First-principles data

## 2-atom Sb cluster on the β-Si$_{3}$N$_{4}$(10$\bar{1}$0) surface with NH$_{2}$ and NH groups at 4.5 and 4.5 per nm², respectively, lowest total energy among the structures sampled, no cluster-surface reaction
HSE06+D3(BJ)//r2SCAN+rVV10 results
remark: the same calculation in r2SCAN+rVV10 missed its lab check; may include a change of the surface itself
energy gain per atom on clustering of isolated adatoms (positive if clustering is favourable): 1.35 eV
adatom detachment energy (one atom, final state an isolated adatom): 2.71 eV
per-atom atomization energy of the supported cluster, to free atoms and the bare surface: 1.95 eV

## amorphous gallium zinc oxide with an atomic Ga:Zn ratio of 2:1, Ga atom (neighbours O at 1.83, 1.84 and 1.91 Å; H at 1.64 Å; nearest metal Zn at 3.16 Å; 1.64 Å from the defect) at interstitial H (charge -1; as H on metal; nearest metals Ga at 1.6 Å, Zn at 1.8 Å, Zn at 3.0 Å, Ga at 3.4 Å and Ga at 3.4 Å)
r2SCAN results
remark: such values missed their lab check; a learned potential made the glass; usually not the lowest form at this charge
⁷¹Ga QCC (C_Q): 17.1 MHz
asymmetry parameter η of the electric field gradient tensor: 0.43